An O atom (bonded to 2 Zr at 2.05 to 2.15 Å and 1 Hf at 2.21 Å; 1.5 Å from the defect's centre; 3.2 Å into the amorphous Hf0.5Zr0.5O2 from the interface) at an O vacancy (charge +2; 2.7 Å into the amorphous Hf0.5Zr0.5O2 from the interface) in a stack of all-amorphous Hf0.5Zr0.5O2-on-SiO2 stack was studied in HSE06 (remark: one small model of the interface; includes a wider rearrangement of the stack; atoms move off their sites), where its intrinsic-atomic-orbital (IAO) charge of O (ground state) equals -0.82 e.
Within HSE06 on r2SCAN geometries, In2O3 (Ia-3) doped on In sites at an atomic ratio Se/(Se + In) = 6.25% (1.9×10²¹ cm⁻³) (uncharged dopants in a regular array, each next to 6 oxygen atoms, r2SCAN lattice as before doping, point symmetry 1 at the dopant, SOC ignored) (remark: not checked against measurements; another form is close in energy, and other methods may prefer it) is found to have a calculated mean energy of the lowest impurity band in the gap (above the valence band edge) of 0.08 eV, a calculated bottom of the lowest impurity band in the gap (above the valence band edge) of 0.05 eV, a calculated top of the lowest impurity band in the gap (above the valence band edge) of 0.12 eV, a filling of the lowest impurity band in the gap of 100 %, a share on Se of the lowest impurity band in the gap of 0.0 % and a share on Se's neighbors of the lowest impurity band in the gap of 31 %.
a CuInP2S6-type monolayer of AgSbP2Se6 (relaxed from a polar start, dipole pointing down) was studied in PBEsol (remark: the same calculation in r2SCAN+rVV10 missed its lab check), where its height of the mobile cation above the layer's middle equals 0.512 Å.
Within transition-state theory on rev-vdW-DF2//r2SCAN+rVV10, the reaction O-BCl2* + H2O → O-BCl(OH)* + HCl (co-reactant's ligand exchange; following O-H* + BCl3 → O-BCl2* + HCl; the grafted B is bonded to one O of the surface) on hydroxylated α-Al2O3(0001), with 15.3 bridging OH per nm² (1.37 nm² cell) (remark: r2SCAN+rVV10 missed its lab check on barriers; a lower path may exist) is found to have a log10 of the rate constant of crossing the barrier in s⁻¹ (from the adsorbed state, 300 °C) of 7.8 and a log10 of the rate constant of crossing the barrier in s⁻¹ (from the adsorbed state, 400 °C) of 8.3.
A defect pair of the N vacancy and substitutional Hf on the Si site (V_N–Hf_Si) in beta-Si3N4 (charge -2, spin 1/2, on the N site with 3 Si at a mean 1.74 Å, about Cs symmetry, nucleus: Si with 3 N at 1.80 to 1.82 Å, 2.62 Å from the atom with the most spin, mean of 2 alike) was studied in PBEsol on HSE06 geometries (remark: the isotropic part lacks core polarization), where its isotropic ²⁹Si hyperfine coupling a equals 42.5 MHz and its axial ²⁹Si hyperfine coupling b (A∥ = a + 2b) equals -4.53 MHz.
[TiO(C6H4NO2)(OH)3]²⁻ in aqueous solution (octahedral, singlet, ligand bound by 1 carboxyl O and 1 ring N; ligand, in any protonation state: picolinate) was studied in B3LYP-D4/C-PCM with 12 explicit outer waters, where its mean bond length from Ti to the ligand's ring N equals 2.349 Å, its mean bond length from Ti to the ligand's carboxyl O equals 2.514 Å, its mean bond length from Ti to oxo equals 1.690 Å, its mean bond length from Ti to hydroxide equals 1.963 Å, its number of hydrogen bonds donated to the outer waters equals 1 and its number of hydrogen bonds accepted from the outer waters equals 9.
Within r2SCAN, interstitial F at the metastable form of the coincidence interface of Si-terminated NiSi2(111) with N-terminated TiN(111) (one solute atom per 0.88 nm², matched at 7:12 surface cells, rotated by 10.9°, TiN strained by -2.8% and -2.8%) (remark: not checked against measurements; an idealized interface, with no sites tried inside the TiN; the clean interface may be only metastable) is found to have a segregation energy from an interstitial site in bulk NiSi2 (negative if bound) (most stable site) of -2.06 eV.
Within transition-state theory with Eckart tunneling on ωB97M-V//ωB97X-D3(BJ), the gas-phase ligand exchange SiCl(CH3)3 + SiCl(CH3)3 → SiCl2(CH3)2 + Si(CH3)4 (remark: not checked against measurements; one step's saddle wasn't found in DFT) is found to have a log10 of the rate constant in cm³ molecule⁻¹ s⁻¹ (100 °C, high-pressure limit) of -47.1, a log10 of the rate constant in cm³ molecule⁻¹ s⁻¹ (200 °C, high-pressure limit) of -40.4, a log10 of the rate constant in cm³ molecule⁻¹ s⁻¹ (300 °C, high-pressure limit) of -36.0 and a log10 of the rate constant in cm³ molecule⁻¹ s⁻¹ (400 °C, high-pressure limit) of -32.9.
Within rev-vdW-DF2, the elementary step cyclo[CCH(O)CH2CH2CCHCH2CH2]* → cyclo[CCCH2CH2CCH(O)CH2CH2]* + H* on the Ir(100) surface (remark: this method missed its lab check) is found to have an activation barrier from the adsorbed reactant of 0.26 eV.
Within rev-vdW-DF2, SiH2I2 adsorbed on Ru/Si-terminated CsCl-type RuSi(110) precovered with 2.1 tmm per nm² (0.97 nm² cell, tmm: trimethylenemethane) (remark: the surface itself rearranges; the layer rearranges into a higher form than its reference, and a lower one may exist; it may split as it lands) is found to have a net Bader charge on the adsorbate of -0.10 e, a work function change on adsorption of 0.39 eV and a highest harmonic wavenumber of the adsorbate of 1779 cm-1.
A defect pair of substitutional Mg on the Zn site and substitutional Cu on the Zn site (Mg_Zn–Cu_Zn) in wurtzite ZnO [P6_3mc, No. 186] (charge 0, spin 1/2, about C1 symmetry, nucleus: O with 3 Zn at 1.96 Å and 1 Cu at 2.04 Å, 2.04 Å from the atom with the most spin) was studied in r2SCAN on HSE06 geometries (remark: in a test radical the isotropic part was over 25% off the all-electron value), where its isotropic ¹⁷O hyperfine coupling a equals -3.78 MHz and its axial ¹⁷O hyperfine coupling b (A∥ = a + 2b) equals -4.57 MHz.
Within HSE06, substitutional Zr on the In site (Zr_In) in ordered In0.5Al0.5P [P-4m2, No. 115] (remark: less sure for a partly filled d or f shell; a lower state may be missing; a charge may not be stable; this method missed its lab check) is found to have a transition level above valence band (0/-1) of 2.26 eV and a transition level below conduction band (0/-1) of 0.01 eV.
Within HSE06 on r2SCAN geometries, an O atom (bonded to 4 In; 2.85 Å from the defect) at an O vacancy with one H 3.4 Å away (charge -1; as H on metal; the missing O was bonded to 3 In and 1 Zn; the metals nearest to the vacant site are In at 1.7 Å, In at 2.0 Å, In at 2.4 Å, In at 2.5 Å and Zn at 3.7 Å) in amorphous oxide of In and Zn in the atomic ratio 5:1 (remark: such values missed their lab check; a learned potential made the glass; the structure isn't a minimum in HSE06; it may ionize in a larger cell; metals trap two of the electrons, and in HSE06 such forms are almost never as stable as charge +1) is found to have a quadrupole coupling C_Q of ¹⁷O of -4.34 MHz.
An O atom (neighbours In at 2.12 Å (which has 5 O), In at 2.14 Å (6 O), In at 2.16 Å (5 O)) in amorphous oxide of In and Zn in the atomic ratio 1:1 (non-defective cell, melt-quench realization 7, spectrum broadened by 1 eV, photon energies calibrated using the experimental ZnO peak) was studied in r2SCAN with a full core hole (remark: not checked against measurements; a learned potential made the glass), where its peak cross-section of the O K-edge absorption (1st of 3 peaks) equals 1.02 Mb, its peak cross-section of the O K-edge absorption (2nd of 3 peaks) equals 0.66 Mb and its peak cross-section of the O K-edge absorption (3rd of 3 peaks) equals 0.68 Mb.
Au on Mg's site in rutile MgF2 [P42/mnm] was studied in DD-RSH-CAM (remark: this method missed its lab check on levels), where its zero phonon line (electron capture at charge +1) equals 8.40 eV, its relaxation energy (electron capture at charge +1) equals 2.33 eV, its mean phonon energy (electron capture at charge +1) equals 67 meV, its lower bound on the Huang Rhys factor (electron capture at charge +1) equals 34.6, its classical barrier to nonradiative capture (electron capture at charge +1) equals 3.94 eV and its emission peak if radiative (electron capture at charge +1) equals 6.06 eV.
An O vacancy (charge -2; 0.5 Å into the amorphous HfO2 from the interface; nearest its centre are Al at 1.7 Å, Hf at 1.8 Å and Hf at 2.3 Å) in a stack of all-amorphous HfO2-on-Al2O3 stack was studied in PBEsol on HSE06 geometries (remark: atoms' shifts narrowly missed their lab check; one small model of the interface; includes a wider rearrangement of the stack), where its initial-state Al 2p binding-energy shift caused by the defect (one atom 1.7 Å from the defect's centre) equals -0.44 eV, its initial-state Hf 4f binding-energy shift caused by the defect (one atom 1.8 Å from the defect's centre) equals -0.76 eV, its initial-state Hf 4f binding-energy shift caused by the defect (one atom 2.3 Å from the defect's centre) equals -0.49 eV, its initial-state O 1s binding-energy shift caused by the defect (one atom 2.4 Å from the defect's centre) equals -0.07 eV, its initial-state O 1s binding-energy shift caused by the defect (one atom 2.5 Å from the defect's centre, the lower in value of 2 sorts there) equals -0.43 eV and its initial-state O 1s binding-energy shift caused by the defect (one atom 2.5 Å from the defect's centre, the higher in value of 2 sorts there) equals 0.07 eV.
Within r2SCAN, Mg on Hf's site in a stack of monoclinic HfO2(010) between TiN(001) electrodes with 7.5 more O per nm² (3.1 Å from the electrode's outer plane at interface 1, in the monoclinic HfO2, at a site bonded to 7 O, 9.4×10¹³ per cm²) (remark: one site in one model; includes a wider rearrangement of the stack; not checked against measurements) is found to have a formation energy at the electrode's Fermi level (against hcp Mg and hcp Hf) of 3.20 eV.
Within TASK on r2SCAN geometries, AlSb (F-43m) with C on 1.56% of the Al sites (2.7×10²⁰ cm⁻³) (periodic array of neutral dopants, at the undoped r2SCAN+rVV10 lattice, no spin-orbit coupling) (remark: not checked against measurements) is found to have a shift on doping of the lowest level into which the conduction band edge splits (majority spin) of -0.063 eV, a spectral weight of the lowest level into which the conduction band edge splits (majority spin) of 66 %, a shift on doping of the second-lowest level into which the conduction band edge splits (majority spin) of 0.133 eV and a spectral weight of the second-lowest level into which the conduction band edge splits (majority spin) of 29 %.
A free-standing 0.65 nm diameter [10-10] nanowire of Pt2Al3 [P-3m1] (15 atoms per repeat, as Al9Pt6) was studied in PBEsol on rescaled r2SCAN geometries (remark: this method missed its lab check on elements' work functions; partly reconstructed from the ideal cut), where its work function equals 4.37 eV.
Within HISS, a defect pair of H in an interstitial position and a Si-on-C antisite defect (H_i–Si_C) in 4H-SiC [P6_3mc, No. 186] (C(h) site, total magnetization 1 μ_B (q = 0) and 0 μ_B (q = -1), metastable structure at q = -1) (remark: one charge is never the lowest (negative U); such values missed their lab check) is found to have a vertical emission energy if radiative (electron capture at charge 0) of 0.70 eV, a vertical photoionization energy (electron release from charge -1) of 2.56 eV, a vertical emission energy if radiative (hole capture at charge -1) of 1.12 eV and a vertical photoionization energy (hole release from charge 0) of 2.98 eV.
the aqueous MoO2(OH)-OMoO2OH + F⁻ reaction (Mo–O cleavage, MoO3 cluster model) (2 added explicit waters, c(etchant) = 1 mol/L, via initial addition of the new group to the metal) was studied in ωB97M-V/C-PCM//B3LYP-D4 (remark: this method missed its lab check; the change with temperature is unreliable; the metal has fewer neighbors than in many solids, so may react far more easily than its film; the metal may hold too few waters; ωB97M-V's barriers on metals are below measured ones; forms with a further bridge, which can be much lower, were left out), where its log10 of the Eyring rate per bond in s⁻¹ (80 °C, 1 mol/L of etchant) equals 5.2.
Within PBEsol, layered hexagonal AlN co-doped with 16.7 cat% Zn and 16.7 cat% Zr, held flat (Al32Zn8Zr8N48 SQS supercell, one configuration, coherent with wurtzite (0001) at -3% biaxial strain) (remark: the same calculation in HSE06 missed its lab check) is found to have a calculated band gap (counting any defect levels) of 1.69 eV.
Vanadium in an interstitial position in WSi2 [I4/mmm, No. 139] was studied in r2SCAN (remark: not checked against measurements; may not be converged with the cell's size), where its solution energy (against bulk V) equals 6.50 eV.
The band of the bend of OH bonded to Si (mixed with the Si-O stretch of OH bonded to Si; motion of the slab's own bonds; the higher in wavenumber of 2 such; 2 modes per cell) at the reacting site after the step O-SiMe3* + MoO2Cl2 → O-MoO2Cl* + SiMe3Cl (earlier: SiMe3(NMe2) binds at O-H and loses NMe2 as HNMe2) on hydroxylated (101) face of α-cristobalite SiO2 with 4.9 OH nm⁻² present as single silanols (supercell cross-section 1.6 nm²) was studied in r2SCAN+rVV10 (remark: the product may have lower forms), where its share of the named motion in the band equals 44 %.
Within HISS, interstitial H near the interfaces of the Hf0.5Zr0.5O2/SiO2/Si(001) structure (depth 2.3 Å in the amorphous Hf0.5Zr0.5O2, from interface 2 (the first interface between SiO2 and Hf0.5Zr0.5O2), 1 O neighbours in charge state +1, 2 Hf in charge state -1) (remark: one site in one model; includes a wider rearrangement of the stack; the H stays a proton, with its electrons on the stack's own atoms; not converged with the cell's size; the same calculation in HSE06 missed its lab check) is found to have an effective correlation energy U (charge 0) of -1.71 eV.
Within RPBE, Mo Σ7 (321)[-111] symmetric tilt GB (bcc) containing Y (one solute per 0.93 nm² of boundary area) (remark: the same calculation in r2SCAN missed its lab check) is found to have a segregation energy from a substitutional site in bulk Mo (negative if bound) (most stable site) of -1.74 eV.
A defect pair of the O vacancy and substitutional Ga on the Hf site (V_O–Ga_Hf) in ordered Hf0.5Zr0.5O2 [Pc, No. 7] (O site, 2 Hf + 1 Zr neighbours at a mean 2.11 Å, net moment 0 μB at charge -1 and 1 μB at charge -2) was studied in DD-r2SCAN (remark: the host also self-traps holes; such values missed their lab check), where its emission width at 0 K (hole capture at charge -2) equals 0.41 eV.
An ordered monolayer of the thiol C18H38S (R-SH → RS* + ½ H2, R = octadecyl) on uncovered β-Mo2N (001) surface was studied in optB88-vdW on rev-vdW-DF2 geometries (remark: not checked against measurements; r2SCAN+rVV10's magnetism here may be an artefact; the uncoated surface has a lower, rebuilt form; a small difference, which magnifies errors), where its reaction energy per added molecule (on going from 3.69 to 5.54 per nm², negative if favourable) equals -3.8 eV.
One impact of a neutral 50 eV Kr atom on clean Si(100) surface with the p(2×2) buckled-dimer reconstruction (normally incident on a substrate at 0 K, aimed 0.1 Å off the outermost silicon atom, along a line 0.10 Å from top-layer silicon and 1.82 Å from silicon 1.4 Å beneath the top, depths from the outermost substrate atom, negative on the vacuum side) was studied in r2SCAN molecular dynamics (remark: the slab is thin for this impact; one trajectory, not a mean), where its depth of the projectile (at 36.1 fs) equals -0.63 Å, its depth of the projectile (at 49.1 fs) equals 0.01 Å, its depth of the projectile (at 118.4 fs) equals 2.49 Å, its depth of the projectile (at 241.8 fs) equals 3.82 Å, its depth of the projectile (at 367.8 fs) equals 4.32 Å and its depth of the projectile (at 535.8 fs) equals 3.93 Å.
interstitial boron near the interface between amorphous Al2O3 and the underlying amorphous InGa3Zn2O8 (1.4 Å into the amorphous InGa3Zn2O8 from interface 2, bonded to 4 O at charge +3, bonded to 1 Ga + 2 O at charge +1) was studied in HSE06 (remark: one site in one model; a metastable level; includes a wider rearrangement of the stack; the defect moves or rebonds away from this site; this method missed its lab check; includes rebonding), where its vertical level above valence band of amorphous InGa3Zn2O8 (charge +2 to +1) equals 3.21 eV, its relaxation energy after the vertical transition (charge +2 to +1) equals 1.80 eV and its mass-weighted displacement ΔQ between the charge states (+2/+1) equals 11.7 amu^½ Å.
Within r2SCAN on HSE06 geometries, Nb on Sn's site next to Zn on Sn's site in rutile SnO2 [P42/mnm] (charge +1, spin 1, about C1 symmetry, nucleus: Nb with 6 O at 1.83 to 2.10 Å, part of the defect, 4.89 Å from the atom with the most spin) is found to have a net spin on the atom (in its Voronoi cell) of -0.003 electrons.
an O-vacancy–2H complex near the interface of a HfO2 overlayer on GaN(0001) (interface 1 between GaN (Ga face, (0001)) and amorphous HfO2, 0.8 Å into the HfO2) was studied in HSE06 (remark: one site in one model; the passivant doesn't stay bonded at the defect), where its net spin moment (charge state +3) equals 1 μB and its largest Hirshfeld spin of one atom, on Ga (charge state +3) equals 0.35 μB.